First-principles data

crystal & space group & system & functional & remark & formation energy [eV] \\
\hline
Sr2AlNbO6 & I4/m & neutral Sr vacancy, 40-atom cell, from the pure elements & HSE06 & doubtful: it includes the strain energy of another functional's geometry & 10.4 \\